Simulation summary

| crystal | case | method | remark | result |
|---|---|---|---|---|
| reaction Ti(CH3)* + H* → Ti* + CH4* on Si/Ti-terminated C54-TiSi2(131) (axes a < b < c) | - | r2SCAN+rVV10//rev-vdW-DF2 | the same calculation in rev-vdW-DF2 missed its lab check; the saddle is only one stage's, and another may be higher; DFT didn't follow the whole path | E_act vs. separately adsorbed reactants 0.92 eV |
| reaction Sc(MeCp)3* + H* → Sc(MeCp)2* + MeCpH* on Al/Sc-terminated Al3Sc(111) precovered with 6.9 H per nm² | 2.03 nm² cell, MeCpH: 1-methylcyclopentadiene | rev-vdW-DF2 | this method missed its lab check on clean surfaces' barriers; the surface itself rearranges; the layer rearranges into a higher form than its reference, and a lower one may exist; the search may have missed a lower arrangement of the layer; the path may rise further; the barrier may be too low, as DFT didn't follow the whole path; only an estimate, as no saddle converged | E_act vs. separately adsorbed reactants 1.48 eV |
| the reaction Ir(Me-amd)(CO)2* + O* → Ir(CO)2* + CH3NC(CH3)(O)NCH3* on Ir(111) precovered with 7.4 O per nm² | 1.61 nm² cell, Me-amd: N,N'-dimethylacetamidinate | optB88-vdW//rev-vdW-DF2 | the same calculation in rev-vdW-DF2 missed its lab check on clean surfaces' barriers; the barrier may be too high, as the path starts above the reactants' lowest state; a lower path may have been missed; only an estimate, as no saddle converged | E_act vs. separately adsorbed reactants 2.11 eV |
| reaction Ti(N(CH3)2)2Cl2* + H* → Ti(N(CH3)2)Cl2* + HN(CH3)2* on Al-terminated γ-TiAl(110) precovered with 6.6 H per nm² | 1.37 nm² cell | rev-vdW-DF2 | this method missed its lab check on clean surfaces' barriers; the layer rearranges into a lower form than its reference; the layer has a lower arrangement that the search missed; the barrier may be too low, as DFT didn't follow the whole path; DFT didn't follow the whole path | E_act vs. separately adsorbed reactants 1.88 eV |
| reaction Ni(EtCp)2* + H* → Ni(EtCp)* + EtCpH* on Al-terminated NiAl(100) | EtCpH: 1-ethylcyclopentadiene | r2SCAN+rVV10//rev-vdW-DF2 | the same calculation in rev-vdW-DF2 missed its lab check; the path may rise further; only an estimate, as no saddle converged | E_act vs. separately adsorbed reactants 1.01 eV |
| the reaction Rh(acac)(CO)2* + O* → Rh(CH3C(O)CHC(CH2)O)(CO)2* + OH* on Rh(100) | acac: acetylacetonate | rev-vdW-DF2 | this method missed its lab check | E_act vs. separately adsorbed reactants 0.92 eV |
| the reaction Ru(C6H6)(chd)* + O* → Ru(C6H6)* + cyclo[CH(O)CH2CH2CHCHCH]* on Ru(10-15) precovered with 5.9 O per nm² | 1.69 nm² cell, chd: 1,3-cyclohexadiene | optB88-vdW//rev-vdW-DF2 | the same calculation in rev-vdW-DF2 missed its lab check on clean surfaces' barriers; the layer rearranges into a higher form than its reference, and a lower one may exist; an adsorbate's ring lies on the surface, and has nearly left its metal; the barrier may be far too high, as the path may not begin at the reactant's lowest pose; the search may have missed a lower arrangement of the layer; the barrier may be too low, as DFT didn't follow the whole path; a lower path may have been missed; DFT didn't follow the whole path | E_act vs. separately adsorbed reactants 1.76 eV |
| the reaction Cu(hfac)2* + H* → Cu(hfac)* + Hhfac* on Cu(111) | Hhfac: hexafluoroacetylacetone (enol), hfac: hexafluoroacetylacetonate | rev-vdW-DF2 | this method missed its lab check; a lower path, on which other bonds change too, may exist; a lower minimum lies just before the saddle; only an estimate, as no saddle converged | E_act vs. separately adsorbed reactants 1.10 eV |
| *WOF4 + *H → *WOF3 + *HF on tetragonal WSi2(112), Si-terminated, with 7.2 H/nm² preadsorbed | 1.24 nm² cell | RPBE//rev-vdW-DF2 | the layer rearranges into a higher form than its reference, and a lower one may exist | E_act vs. separately adsorbed reactants 1.62 eV |
| reaction of adsorbed ZrBr4 with adsorbed AlI2 to adsorbed AlBrI2 and adsorbed ZrBr3 on Al-terminated D0₂₃-ZrAl3(110) | - | optB88-vdW//rev-vdW-DF2 | the same calculation in rev-vdW-DF2 missed its lab check; further bonds break past the saddle | E_act vs. separately adsorbed reactants 0.68 eV |
| ALD surface step NH3* + I* → NH2* + HI* on Mo(321) with 6.3 nm⁻² of preadsorbed I | 1.11 nm² cell | RPBE//rev-vdW-DF2 | - | E_act vs. separately adsorbed reactants 1.81 eV; change in transition-state energy from the clean surface, with both energies relative to the gas 1.73 eV |
| the reaction Co(tmeda)(C2H5)Cl* + H* → Co(tmeda)Cl* + C2H6* on Co(0001) | tmeda: tetramethylethylenediamine | RPBE//rev-vdW-DF2 | the barrier may be far too high, as the path may not begin at the reactant's lowest pose; further bonds break past the saddle | E_act vs. separately adsorbed reactants 1.43 eV |
| the reaction HfI4* + SiH3* → HfI3* + SiH3I* on Si-terminated HfSi(210) (axes b < c < a) | - | rev-vdW-DF2 | this method missed its lab check | E_act vs. separately adsorbed reactants 0.61 eV |
| the reaction SiH4* + F* → SiH3* + HF* on Si-terminated TaSi2(10-12) precovered with 15.7 F per nm² | 1.53 nm² cell | optB88-vdW//rev-vdW-DF2 | the same calculation in rev-vdW-DF2 missed its lab check on clean surfaces' barriers; the surface itself rearranges; the layer rearranges into a lower form than its reference; an adsorbed state may be short-lived; it may split as it lands; the layer rearranges into a higher form than its reference, and a lower one may exist; the layer has a lower arrangement that the search missed; the search may have missed a lower arrangement of the layer; may include a further rebuilding of the surface; a lower path, on which other bonds change too, may exist | E_act vs. separately adsorbed reactants 3.10 eV |
| *TiCl4 + *SiH3 → *TiCl3 + *SiH3Cl on the mixed Si/Ti-terminated Ti5Si3(0001) surface | - | RPBE//rev-vdW-DF2 | the program warned about an electronic state; a much lower path may exist; only an estimate, as no saddle converged; further bonds break past the saddle | E_act vs. separately adsorbed reactants 2.97 eV |
| SiF* + H* → HF* + Si* step on the Co/Si-terminated (110) facet of CoSi2 | - | r2SCAN+rVV10//rev-vdW-DF2 | the same calculation in rev-vdW-DF2 missed its lab check | E_act vs. separately adsorbed reactants 2.59 eV |
| *Pt(CH2CHCH2) + *O → *Pt(CH2CCH2) + *OH on Pt(111) | - | RPBE//rev-vdW-DF2 | - | E_act vs. separately adsorbed reactants 1.62 eV |
| step AlI2* + CuI* → AlI3* + Cu* on the η2-CuAl(001) surface terminated by Al/Cu (setting b < c < a) | - | rev-vdW-DF2 | this method missed its lab check; a lower path, on which other bonds change too, may exist | E_act vs. separately adsorbed reactants 0.84 eV |
| the reaction NbBr5* + Si* → NbBr4* + SiBr* on Si-terminated NbSi2(10-12) precovered with 13.7 Si per nm² | 1.53 nm² cell | rev-vdW-DF2 | this method missed its lab check on clean surfaces' barriers; the surface itself rearranges; the layer has a lower arrangement that the search missed | E_act vs. separately adsorbed reactants 0.80 eV |
| *Si2H6 + *F → *SiH3SiH2 + *HF on tetragonal MoSi2(112), Si-terminated, with 14.5 F/nm² preadsorbed | 1.24 nm² cell | r2SCAN+rVV10//rev-vdW-DF2 | the same calculation in rev-vdW-DF2 missed its lab check on clean surfaces' barriers; the surface itself rearranges; the layer rearranges into a lower form than its reference; the layer has a lower arrangement that the search missed; the barrier may be too high, as the path starts above the reactants' lowest state; the layer rearranges into a higher form than its reference, and a lower one may exist; may include a further rebuilding of the surface | E_act vs. separately adsorbed reactants 2.90 eV |
| reaction Ni(dmap)2* + H* → Ni(dmap)* + Hdmap* on Ni/Si-terminated NiSi(111) | Hdmap: 1-dimethylamino-2-propanol, dmap: 1-dimethylamino-2-propoxide | optB88-vdW//rev-vdW-DF2 | the same calculation in rev-vdW-DF2 missed its lab check; the saddle is only one stage's, and another may be higher; the barrier may be far too high, as the path may not begin at the reactant's lowest pose; DFT didn't follow the whole path | E_act vs. separately adsorbed reactants 3.21 eV |
| HfF* + H* -> Hf* + HF* on HfN(100) (Hf/N termination) | - | optB88-vdW//rev-vdW-DF2 | the same calculation in rev-vdW-DF2 missed its lab check; freeing the products takes more than this barrier; a lower minimum lies just before the saddle; only an estimate, as no saddle converged; a reactant or product has no intact minimum | E_act vs. separately adsorbed reactants 2.80 eV |
| reaction of adsorbed Al(CH3)2 with adsorbed NiCl2 to form adsorbed Al(CH3)2Cl and NiCl on Ni(111) | - | r2SCAN+rVV10//rev-vdW-DF2 | the same calculation in rev-vdW-DF2 missed its lab check; only an estimate, as no saddle converged | E_act vs. separately adsorbed reactants 0.29 eV |
| elementary step NH3(ads) + Cl(ads) → NH2(ads) + HCl(ads) on θ-CuAl2(101) (Al/Cu termination) | - | r2SCAN+rVV10//rev-vdW-DF2 | the same calculation in rev-vdW-DF2 missed its lab check | E_act vs. separately adsorbed reactants 1.58 eV |